Calculated properties

PBEsol on r2SCAN+rVV10 geometries predicts that a freestanding (112)-oriented tetragonal Hf0.5Zr0.5O2 (P42/nmc) thin film with a thickness of 8 cation layers (Miller indices referred to a 3.6 × 3.6 × 5.2 Å cell, alternating Hf and Zr planes, 3 H2O adsorbed per 37 Å² cell on each surface) (remark: not checked against measurements) has an energy of the uncleaved crystal above the bulk monoclinic phase (space group P21/c) of 106.6 meV per cation.
LDA on r2SCAN+rVV10 geometries gives a slab model of the orthorhombic Pca21 ZrO2 (101) surface (free-standing, 5 cation layers) (c as the polar axis, unpassivated, surface polarity assigned as cleaved) (remark: not checked against measurements) an energy of the uncleaved crystal above the bulk monoclinic phase (space group P21/c) of 40.1 meV per cation.
LDA on r2SCAN+rVV10 geometries predicts that a slab model of the orthorhombic Pca21 HfO2 (011) surface (free-standing, 16 cation layers) (c as the polar axis, unpassivated, surface polarity assigned as cleaved) (remark: not checked against measurements) has an energy of the uncleaved crystal above the bulk monoclinic phase (space group P21/c) of 48.6 meV per cation.